First-principles data

With hybrid DFT (HSE06), we obtain for a $\mathrm{Mn_{Si}}$ center in tetragonal GeSi$_{3}$ in P$\bar{4}$m2, No. 115 (ordered alloy, Wyckoff 2g, site coordination 2 Si + 2 Ge, d$_{avg}$ = 2.38 Å) (remark: this method missed its lab check) a highest stable charge state of 1 e and a lowest stable charge state of -1 e.
With hybrid DFT (HSE06), we obtain for a $\mathrm{Cu_{Al}}$ center in cubic In$_{3}$AlAs$_{4}$ in P$\bar{4}$3m, No. 215 (alloy with an ordered atomic arrangement) (remark: this method missed its lab check) a highest stable charge state of 0.00 e and a lowest stable charge state of -2 e.